Hf3Se2 (P-3m1)
functional: r2SCAN meta-GGA
D_calc: 9.49 g/cm³
decomposition energy (negative if stable): 446 meV per atom
cohesive energy (E_coh): 5.52 eV/atom
density of states at the Fermi level: 0.69 per eV per atom

BaCu9Ga4 (I4/mcm)
functional: r2SCAN meta-GGA
average formation energy E_f for a vacancy set: 0.88 eV

stannite ZnCu2GeSe4 (I-42m)
functional: derived from HSE06, and from the study of doping limits (r2SCAN+rVV10, against HSE06's band edges)
doping-limit window width: 0.46 eV

Cd4TeSe3 (I-42m)
functional: HSE06 hybrid DFT
calculated band-gap energy: 1.42 eV